{"compound": "conversion of adsorbed CH₂CHCHO and adsorbed oxygen into adsorbed CH₂CHCO and adsorbed OH on Rh(111)", "method": "rev-vdW-DF2", "TS C···H distance (bond cleavage) [Å]": 1.43, "d(H–O) at the transition state for the incipient bond [Å]": 1.21, "transition-state imaginary-mode wavenumber with immobile slab atoms, sign dropped [1/cm]": 1476, "net adsorbate charge at the transition state from Bader analysis [e]": -0.95, "zero-point energy correction to the forward activation energy [eV]": -0.18}
{"compound": "the reaction CHOH* → COH* + H* on Ir(111)", "method": "rev-vdW-DF2", "TS C···H distance (bond cleavage) [Å]": 1.19, "transition-state imaginary-mode wavenumber with immobile slab atoms, sign dropped [1/cm]": 71, "net adsorbate charge at the transition state from Bader analysis [e]": -0.14, "zero-point energy correction to the forward activation energy [eV]": -0.08}
{"compound": "the reaction cyclo[CCH2CH2CH(O)CHCH2CH2CH]* + O* → cyclo[CCH(O)CH2CH2CCHCH2CH2]* + OH* on Ru(0001)", "method": "rev-vdW-DF2", "TS C···H distance (bond cleavage) [Å]": 1.60, "d(H–O) at the transition state for the incipient bond [Å]": 1.29, "transition-state imaginary-mode wavenumber with immobile slab atoms, sign dropped [1/cm]": 1500, "net adsorbate charge at the transition state from Bader analysis [e]": -1.70, "zero-point energy correction to the forward activation energy [eV]": -0.14}
{"compound": "the reaction CH2CCH* → CHCCH* + H* on Si-terminated PtSi(011) (axes b < a < c)", "method": "rev-vdW-DF2", "TS C···H distance (bond cleavage) [Å]": 1.48, "transition-state imaginary-mode wavenumber with immobile slab atoms, sign dropped [1/cm]": 799, "net adsorbate charge at the transition state from Bader analysis [e]": -1.06, "zero-point energy correction to the forward activation energy [eV]": -0.18}
{"compound": "N(CH₃)₃* → CH₃N(CH₂)CH₃* + H* on W(110)", "method": "rev-vdW-DF2", "TS C···H distance (bond cleavage) [Å]": 1.47, "transition-state imaginary-mode wavenumber with immobile slab atoms, sign dropped [1/cm]": 1051, "net adsorbate charge at the transition state from Bader analysis [e]": -0.31, "zero-point energy correction to the forward activation energy [eV]": -0.17}
{"compound": "elementary step CH₂C* + * → CHC* + H* on NbSi₂(10-12) with Si termination", "method": "rev-vdW-DF2", "TS C···H distance (bond cleavage) [Å]": 1.48, "transition-state imaginary-mode wavenumber with immobile slab atoms, sign dropped [1/cm]": 843, "net adsorbate charge at the transition state from Bader analysis [e]": -2.37, "zero-point energy correction to the forward activation energy [eV]": -0.14}
{"compound": "conversion of adsorbed CH₂CC and adsorbed oxygen into adsorbed CHCC and adsorbed OH on Mo(111)", "method": "rev-vdW-DF2", "TS C···H distance (bond cleavage) [Å]": 1.47, "d(H–O) at the transition state for the incipient bond [Å]": 1.20, "transition-state imaginary-mode wavenumber with immobile slab atoms, sign dropped [1/cm]": 1341, "net adsorbate charge at the transition state from Bader analysis [e]": -2.45, "zero-point energy correction to the forward activation energy [eV]": -0.14}
{"compound": "elementary step CHCHCHCHCH* + * → CHCHCHCCH* + H* on TaSi₂(10-12) with Si termination", "method": "rev-vdW-DF2", "remark": "the surface itself rearranges", "TS C···H distance (bond cleavage) [Å]": 1.62, "transition-state imaginary-mode wavenumber with immobile slab atoms, sign dropped [1/cm]": 809, "net adsorbate charge at the transition state from Bader analysis [e]": -2.42, "zero-point energy correction to the forward activation energy [eV]": -0.17}
{"compound": "surface reaction C₂H₅* → C₂H₄* + H* on the Ni-terminated δ-Ni₂Si(100) surface (axes b < a < c)", "method": "rev-vdW-DF2", "TS C···H distance (bond cleavage) [Å]": 1.46, "transition-state imaginary-mode wavenumber with immobile slab atoms, sign dropped [1/cm]": 726, "net adsorbate charge at the transition state from Bader analysis [e]": -0.10, "zero-point energy correction to the forward activation energy [eV]": -0.12}
{"compound": "reaction CH4* → CH3* + H* on Al-terminated θ-CuAl2(001) precovered with 8.2 CH3 per nm²", "system": "lateral cell area: 1.46 nm²", "method": "rev-vdW-DF2", "remark": "the surface itself rearranges", "TS C···H distance (bond cleavage) [Å]": 1.61, "transition-state imaginary-mode wavenumber with immobile slab atoms, sign dropped [1/cm]": 1247, "net adsorbate charge at the transition state from Bader analysis [e]": -0.59, "zero-point energy correction to the forward activation energy [eV]": -0.11}
{"compound": "elementary step C₂H₆* + * → C₂H₅* + H* on NiSi₂(111) with Si termination", "method": "rev-vdW-DF2", "TS C···H distance (bond cleavage) [Å]": 1.47, "transition-state imaginary-mode wavenumber with immobile slab atoms, sign dropped [1/cm]": 1253, "net adsorbate charge at the transition state from Bader analysis [e]": -0.32, "zero-point energy correction to the forward activation energy [eV]": -0.15}
{"compound": "reaction iPr-amd* → CH3CH(CH3)NC(CH2)NCH(CH3)CH3* + H* on Ni/Si-terminated NiSi(111)", "system": "iPr-amd: N,N'-diisopropylacetamidinate", "method": "rev-vdW-DF2", "TS C···H distance (bond cleavage) [Å]": 1.53, "transition-state imaginary-mode wavenumber with immobile slab atoms, sign dropped [1/cm]": 899, "net adsorbate charge at the transition state from Bader analysis [e]": -1.47, "zero-point energy correction to the forward activation energy [eV]": -0.16}